Compound & Space group & Method & Result \\
\hline
HfZrSnO6 & P3m1 & SevenNet-0 (machine-learned potential) & frequency of the lowest Γ-point optical mode (negative values denote imaginary frequencies) 85.81 cm⁻¹ \\
ordered Zr0.5Ti0.5Si2 & F222, orthorhombic & PET-OMat-S (machine-learned potential) & volume 15.5 Å³/atom \\